Crystal  System  Theory  Remark  Result
hydrogen-passivated Si(111) surface with one H per outermost Si atom  reacted NF3 (split into F2N (on Si) and F (on Si)), 0.87 nm⁻² coverage  r2SCAN on r2SCAN+rVV10 geometries  other products may be lower  ΔE_vac (adsorbate-covered minus adsorbate-free surface) 0.62 eV
removal of one hydrogen atom from an isolated AlH(OSiH3) molecule to leave Al(OSiH3)  -  r2SCAN-D4//ωB97X-D3(BJ)  not checked against measurements  BDE(0 K) 1.67 eV
rutile TiO2 with 1 Y for Ti and 1 Cl for O in 8 formula units  lowest arrangement found, stress-free, space group Cm, the ideal rutile cell's axes a ≤ b  DFT (LDA)  not checked against measurements  unit cell parameter a 4.734 Å; unit-cell dimension b 4.738 Å; c-axis lattice constant 3.014 Å; unit-cell volume per formula unit (V/Z) 33.67 Å^3; maximum deviation of the cell angles from 90° 5.1 degrees
gas-phase ion-pair formation e⁻ + Mo(PhEt)(CO)2 → Mo(CO)2⁻ + PhEt⁺ + e⁻  PhEt: ethylbenzene  r2SCAN-D4//ωB97X-D3(BJ)  not checked against measurements  Eth (thermochemical, 0 K) 9.99 eV
CH3CC* dissociation to CH2CC* + H* at the (10-11) surface of ruthenium  -  r2SCAN+rVV10//rev-vdW-DF2  the same calculation in rev-vdW-DF2 missed its lab check  energy barrier for the surface reaction from the adsorbed initial state 0.62 eV
Zn-Mo co-doped wurtzite GaN with 6.25% Zn and 2.08% Mo on the cation sites  stress-free, one Ga44Zn3MoN48 SQS, most favourable unconstrained ferroelectric reversal path identified in a cell of 48 f.u.  HSE06 on r2SCAN+rVV10 geometries  not checked against measurements  transition-state energy for polarization switching, relative to the initial polar state 100.2 meV per formula unit
titanium atom replacing molybdenum in a free-standing 2H-MoTe2 monolayer  -  DFT-HSE06  such sites, shapes and spins missed their lab check  d(Ti–Te) to the nearest neighbour at q = +1 2.74 Å; Bader charge of the Ti atom in charge state +1 1.45 e; d(Ti–Te) to the nearest neighbour at q = 0 2.72 Å; Bader charge of the Ti atom in charge state 0 1.44 e; total spin magnetisation (q = -1) 1 μB; d(Ti–Te) to the nearest neighbour at q = -1 2.70 Å
CH3O on Mo(110) at an initial Cp coverage of 2.3 nm⁻²  1.75 nm² surface supercell  rev-vdW-DF2  this method missed its lab check on clean surfaces; the clean surface's cell may differ in width  adsorption energy relative to that on the clean surface (positive = destabilized) 0.14 eV